Computed values

Compound; Symmetry; Functional; Remark; Result
Be2CoCuO4; I-4, tetragonal; Boltzmann equation in r2SCAN+U; without scattering by spins; "ratio of the best direction's lattice thermal conductivity to the worst's at 300 K by the Boltzmann equation in r2SCAN+U 1.12; lattice thermal conductivity in its worst direction at 300 K by the Boltzmann equation in r2SCAN+U 10.90 W/(m K); mean lattice thermal conductivity in r2SCAN+U at 300 K 11.7 W/(m K)"
NiO4Ta; I4_1md, tetragonal; Boltzmann equation in r2SCAN+U; without scattering by spins; "ratio of the best direction's lattice thermal conductivity to the worst's at 300 K by the Boltzmann equation in r2SCAN+U 1.30; lattice thermal conductivity in its worst direction at 300 K by the Boltzmann equation in r2SCAN+U 7.71 W/(m K); mean lattice thermal conductivity at 300 K by the Boltzmann equation in r2SCAN+U 8.48 W/(m K)"
Cu2O5Y2; Pnma, orthorhombic; Boltzmann equation in r2SCAN+U; without scattering by spins; "ratio of the best direction's lattice thermal conductivity to the worst's at 300 K by the Boltzmann equation in r2SCAN+U 1.03; lattice thermal conductivity in its worst direction at 300 K by the Boltzmann equation in r2SCAN+U 6.42 W/(m K); mean lattice thermal conductivity in r2SCAN+U at 300 K 6.52 W/(m K)"
Fe8O9; P-1, triclinic; Boltzmann equation in r2SCAN+U; without scattering by spins; "ratio of the best direction's lattice thermal conductivity to the worst's at 300 K by the Boltzmann equation in r2SCAN+U 1.17; lattice thermal conductivity in its worst direction at 300 K by the Boltzmann equation in r2SCAN+U 3.77 W/(m K); mean lattice thermal conductivity at 300 K by the Boltzmann equation in r2SCAN+U 4.10 W/(m K)"
MnO3Se; Pnma, orthorhombic; Boltzmann equation in r2SCAN+U; without scattering by spins; "ratio of the best direction's lattice thermal conductivity to the worst's at 300 K by the Boltzmann equation in r2SCAN+U 1.06; lattice thermal conductivity in its worst direction at 300 K by the Boltzmann equation in r2SCAN+U 3.46 W/(m K); mean lattice thermal conductivity at 300 K by the Boltzmann equation in r2SCAN+U 3.57 W/(m K); mean lattice thermal conductivity in r2SCAN+U at 300 K in grains of 20 nm 2.2 W/(m K)"
Cu2O8Ti3; C2/m, monoclinic; Boltzmann equation in r2SCAN+U; without scattering by spins; "ratio of the best direction's lattice thermal conductivity to the worst's at 300 K by the Boltzmann equation in r2SCAN+U 1.40; lattice thermal conductivity in its worst direction at 300 K by the Boltzmann equation in r2SCAN+U 2.96 W/(m K); mean lattice thermal conductivity at 300 K by the Boltzmann equation in r2SCAN+U 3.69 W/(m K); mean lattice thermal conductivity in r2SCAN+U at 300 K in grains of 20 nm 2.3 W/(m K)"
Cu2ScO4; C2/c; Boltzmann equation in r2SCAN+U; without scattering by spins; "ratio of the best direction's lattice thermal conductivity to the worst's at 300 K by the Boltzmann equation in r2SCAN+U 1.39; lattice thermal conductivity in its worst direction at 300 K by the Boltzmann equation in r2SCAN+U 11.42 W/(m K); mean lattice thermal conductivity in r2SCAN+U at 300 K 13.24 W/(m K)"
MgNi2O4; I4_1/amd, tetragonal; Boltzmann equation in r2SCAN+U; without scattering by spins; "ratio of the best direction's lattice thermal conductivity to the worst's at 300 K by the Boltzmann equation in r2SCAN+U 1.29; lattice thermal conductivity in its worst direction at 300 K by the Boltzmann equation in r2SCAN+U 18.67 W/(m K); mean lattice thermal conductivity at 300 K by the Boltzmann equation in r2SCAN+U 22.30 W/(m K)"
Mg2O3V; C2/m, monoclinic; Boltzmann equation in r2SCAN+U; without scattering by spins; "ratio of the best direction's lattice thermal conductivity to the worst's at 300 K by the Boltzmann equation in r2SCAN+U 1.25; lattice thermal conductivity in its worst direction at 300 K by the Boltzmann equation in r2SCAN+U 21.82 W/(m K); mean lattice thermal conductivity at 300 K by the Boltzmann equation in r2SCAN+U 24.64 W/(m K); mean lattice thermal conductivity in r2SCAN+U at 300 K in grains of 20 nm 8.5 W/(m K)"
GeMnO6Sn; Pna2_1, orthorhombic; Boltzmann equation in r2SCAN+U; without scattering by spins; "ratio of the best direction's lattice thermal conductivity to the worst's at 300 K by the Boltzmann equation in r2SCAN+U 1.11; lattice thermal conductivity in its worst direction at 300 K by the Boltzmann equation in r2SCAN+U 15.21 W/(m K); mean lattice thermal conductivity in r2SCAN+U at 300 K 15.9 W/(m K)"
MgVO2; R-3m; Boltzmann equation in r2SCAN+U; without scattering by spins; "ratio of the best direction's lattice thermal conductivity to the worst's at 300 K by the Boltzmann equation in r2SCAN+U 1.68; lattice thermal conductivity in its worst direction at 300 K by the Boltzmann equation in r2SCAN+U 19.76 W/(m K); mean lattice thermal conductivity in r2SCAN+U at 300 K 28.7 W/(m K)"
F6InMnNa; P4_2nm, tetragonal; Boltzmann equation in r2SCAN+U; without scattering by spins; "ratio of the best direction's lattice thermal conductivity to the worst's at 300 K by the Boltzmann equation in r2SCAN+U 1.05; lattice thermal conductivity in its worst direction at 300 K by the Boltzmann equation in r2SCAN+U 3.25 W/(m K); mean lattice thermal conductivity in r2SCAN+U at 300 K 3.30 W/(m K)"
FeAlTiO5; Cmc21; Boltzmann equation in r2SCAN+U; without scattering by spins; "ratio of the best direction's lattice thermal conductivity to the worst's at 300 K by the Boltzmann equation in r2SCAN+U 1.26; lattice thermal conductivity in its worst direction at 300 K by the Boltzmann equation in r2SCAN+U 9.63 W/(m K); mean lattice thermal conductivity at 300 K by the Boltzmann equation in r2SCAN+U 10.63 W/(m K)"
BaW2O6; C2/m; Boltzmann equation in r2SCAN+U; without scattering by spins; "ratio of the best direction's lattice thermal conductivity to the worst's at 300 K by the Boltzmann equation in r2SCAN+U 2.01; lattice thermal conductivity in its worst direction at 300 K by the Boltzmann equation in r2SCAN+U 2.17 W/(m K); mean lattice thermal conductivity at 300 K by the Boltzmann equation in r2SCAN+U 3.54 W/(m K)"
Ba4Cu2O9Sc2; Fmmm, orthorhombic; Boltzmann equation in r2SCAN+U; without scattering by spins; "ratio of the best direction's lattice thermal conductivity to the worst's at 300 K by the Boltzmann equation in r2SCAN+U 1.21; lattice thermal conductivity in its worst direction at 300 K by the Boltzmann equation in r2SCAN+U 2.84 W/(m K); mean lattice thermal conductivity in r2SCAN+U at 300 K 3.20 W/(m K)"
F6MgMnNi; Pna2_1, orthorhombic; Boltzmann equation in r2SCAN+U; without scattering by spins; "ratio of the best direction's lattice thermal conductivity to the worst's at 300 K by the Boltzmann equation in r2SCAN+U 1.38; lattice thermal conductivity in its worst direction at 300 K by the Boltzmann equation in r2SCAN+U 4.14 W/(m K); mean lattice thermal conductivity in r2SCAN+U at 300 K 5.10 W/(m K)"
Cu2NiO3; Pmmn, orthorhombic; Boltzmann equation in r2SCAN+U; without scattering by spins; "ratio of the best direction's lattice thermal conductivity to the worst's at 300 K by the Boltzmann equation in r2SCAN+U 1.63; lattice thermal conductivity in its worst direction at 300 K by the Boltzmann equation in r2SCAN+U 15.59 W/(m K); mean lattice thermal conductivity in r2SCAN+U at 300 K 20.36 W/(m K)"
NiO2Zn; R-3m, rhombohedral; Boltzmann equation in r2SCAN+U; without scattering by spins; "ratio of the best direction's lattice thermal conductivity to the worst's at 300 K by the Boltzmann equation in r2SCAN+U 1.00; lattice thermal conductivity in its worst direction at 300 K by the Boltzmann equation in r2SCAN+U 12.09 W/(m K); mean lattice thermal conductivity in r2SCAN+U at 300 K 12.1 W/(m K)"
Co3Mn5O16; Cm, monoclinic; Boltzmann equation in r2SCAN+U; without scattering by spins; "ratio of the best direction's lattice thermal conductivity to the worst's at 300 K by the Boltzmann equation in r2SCAN+U 1.22; lattice thermal conductivity in its worst direction at 300 K by the Boltzmann equation in r2SCAN+U 32.56 W/(m K); mean lattice thermal conductivity in r2SCAN+U at 300 K 36.7 W/(m K)"
Fe2Cr3O12; Pbcn; Boltzmann equation in r2SCAN+U; without scattering by spins; "ratio of the best direction's lattice thermal conductivity to the worst's at 300 K by the Boltzmann equation in r2SCAN+U 1.40; lattice thermal conductivity in its worst direction at 300 K by the Boltzmann equation in r2SCAN+U 2.85 W/(m K); mean lattice thermal conductivity in r2SCAN+U at 300 K 3.33 W/(m K)"
O4SiV2; Pmma, orthorhombic; Boltzmann equation in r2SCAN+U; without scattering by spins; "ratio of the best direction's lattice thermal conductivity to the worst's at 300 K by the Boltzmann equation in r2SCAN+U 1.11; lattice thermal conductivity in its worst direction at 300 K by the Boltzmann equation in r2SCAN+U 23.76 W/(m K); mean lattice thermal conductivity in r2SCAN+U at 300 K 24.7 W/(m K)"
F2Ni4O8PV; P2_1, monoclinic; Boltzmann equation in r2SCAN+U; without scattering by spins; "ratio of the best direction's lattice thermal conductivity to the worst's at 300 K by the Boltzmann equation in r2SCAN+U 1.61; lattice thermal conductivity in its worst direction at 300 K by the Boltzmann equation in r2SCAN+U 4.22 W/(m K); mean lattice thermal conductivity at 300 K by the Boltzmann equation in r2SCAN+U 5.49 W/(m K)"
Ge3Mn2O8; C2/m, monoclinic; Boltzmann equation in r2SCAN+U; without scattering by spins; "ratio of the best direction's lattice thermal conductivity to the worst's at 300 K by the Boltzmann equation in r2SCAN+U 1.63; lattice thermal conductivity in its worst direction at 300 K by the Boltzmann equation in r2SCAN+U 8.41 W/(m K); mean lattice thermal conductivity in r2SCAN+U at 300 K 10.98 W/(m K)"
Cu2O7V2; P-1, triclinic; Boltzmann equation in r2SCAN+U; without scattering by spins; "ratio of the best direction's lattice thermal conductivity to the worst's at 300 K by the Boltzmann equation in r2SCAN+U 1.69; lattice thermal conductivity in its worst direction at 300 K by the Boltzmann equation in r2SCAN+U 2.22 W/(m K); mean lattice thermal conductivity in r2SCAN+U at 300 K 2.77 W/(m K)"